In1 Ir1 O4 in I41md, No. 109 was studied in HSE06, where its elastic stiffness coefficient c33 equals 406.0 GPa, its elastic stiffness coefficient c44 equals 82.54 GPa, its Poisson's ratio (Hill) equals 0.351, its aggregate compressional wave velocity VP equals 5.965 km/s, its transverse wave speed cT in a polycrystalline solid equals 2.860 km/s and its Debye temperature from elastic wave velocities equals 422.6 K.

inverse Heusler Fe2CoSi (+0.75% equibiaxial strain in (001)) was studied in r²SCAN, where its volume equals 11 Å^3/atom.

Within r²SCAN, Cu2MnSnSSe3 in Cm is found to have a lowest Γ-point phonon frequency excluding acoustic modes (imaginary reported as negative) of 57.95 cm^-1.

Ca2 La1 O6 Ta1 in C2/m, No. 12 (applied [100]–[010] shear of +1.12%) was studied in DD-r2SCANH+SOC, where its computed energy band gap equals 5.9 eV.

ordered Hf0.5Zr0.5O2 in Pc, No. 7 was studied in revPBE0 (remark: doubtful: it includes the strain energy of another functional's geometry), where its alloy formation enthalpy from the Pca21 parent compounds HfO2 and ZrO2 equals 0.357 meV atom⁻¹.

Within HSE06, LiTiZnGa in Pmmm (on the lattice of MgTiZnGa) is found to have a computed energy band gap of 0.0 eV.

ordered Ge0.875Si0.125 in R3m, No. 160 was studied in GFN1-xTB (tight binding), where its volume equals 24 Å^3/atom.

Within HISS, As1 Nb1 Zr1 in I4/mmm, No. 139 is found to have a computed energy band gap of 0.0 eV.

Pb2TiNbO6 in P4/mmm (+1% biaxial strain in the (001) plane) was studied in CHGNet 0.3.0 (machine-learned potential), where its energy difference ΔE with respect to the unstrained lattice equals 2.402 meV atom⁻¹ and its ⟨σ∥⟩ (tension positive) equals 2.682 GPa.

In4NPAs2 in P-42m was studied in PBEsol, where its ΔEf equals 0.0 eV per atom.

Within PBEsol, As6 Ba1 Sr8 in R-3, No. 148 is found to have an elastic stiffness coefficient c13 of 29.06 GPa, an elastic stiffness coefficient c33 of 30.95 GPa, an elastic stiffness coefficient c44 of 28.48 GPa, a Poisson's ratio (Hill) of 0.288, an aggregate compressional wave velocity VP of 3.585 km/s and a transverse wave speed cT in a polycrystalline solid of 1.956 km/s.

Within PET-MAD-S 1.6 (machine-learned potential), Hf1 In2 Zn1 in C2/m, No. 12 is found to have a volume of 20 Å^3/atom.

AuIn2 in Fm-3m (-0.75% uniaxial strain along [110]) was studied in SOGGA11, where its density of electronic states g(E) within roughly 0.2 eV on either side of the Fermi level equals 0.330 states/eV per atom, its average Fermi velocity equals 11.97 10⁵ m/s, its energy difference ΔE with respect to the unstrained lattice equals 0.239 meV atom⁻¹ and its uniaxial stress (tension positive) equals -0.401 GPa.

Within PBEsol, Ag1 Bi3 S6 in P-1, No. 2 (-0.8% uniaxial deformation along [010]) is found to have a lowest Γ-point phonon frequency excluding acoustic modes (imaginary reported as negative) of 30.18 cm^-1.

Al1 F6 Li1 Tl2 in Fm-3m, No. 225 was studied in PBEsol, where its elastic stiffness coefficient c11 equals 53.69 GPa, its elastic stiffness coefficient c12 equals 53.69 GPa and its elastic stiffness coefficient c44 equals 31.82 GPa.

Co2 Rh1 Ti3 in P4/mmm, No. 123 was studied in HSE06, where its computed energy band gap equals 0.0 eV.

MgIn2S4 in I-42m (on the lattice of MgIn2Se4) was studied in HSE06, where its computed direct gap Eg,dir equals 2.457 eV.

Within WC, TiSi2C3 in P3m1 (remark: doubtful) is found to have a hole eff. mass (directional harmonic avg.) of 0.746 m0.

Experiment gives unstrained ZnTiO3 (R-3) a band gap of 3.06 eV. Within HSE06, ilmenite-type ZnTiO3 in R-3, No. 148 (+1.2% equibiaxial strain in (0001)) is found to have a computed energy band gap of 4.7 eV.

Au1 Ca2 N1 in R-3m, No. 166 was studied in r2SCAN0, where its computed energy band gap equals 2.3 eV.

Within PBEsol, Al2 N4 Sn1 Zn1 in I-4, No. 82 is found to have an εs of 10.

Au2 Ca1 Ga1 Ge1 in I4mm, No. 107 (with the lattice vectors of CaRh2GaGe) was studied in r²SCAN, where its density of electronic states g(E) within roughly 0.2 eV on either side of the Fermi level equals 0.381 states/eV per atom, its direction-averaged ωp equals 5.910 eV, its basal-plane Drude plasma energy ħω_p equals 5.727 eV, its free-carrier plasma energy in the c direction equals 6.261 eV, its orientationally averaged ρλ figure of merit equals 12.32 10⁻¹⁶ Ω m² and its ρλ figure of merit for basal-plane transport equals 12.71 10⁻¹⁶ Ω m².

Al2 In1 Re1 in I4/mmm, No. 139 (with the lattice vectors of MnInAl2) was studied in r2SCAN-L, where its density of electronic states g(E) within roughly 0.2 eV on either side of the Fermi level equals 0.563 states/eV per atom and its average Fermi velocity equals 3.487 10⁵ m/s.

Ca1 Y1 Zn4 in F-43m, No. 216 was studied in HSE06 (remark: doubtful: it includes the strain energy of another functional's geometry), where its ΔEf equals -0.3 eV per atom.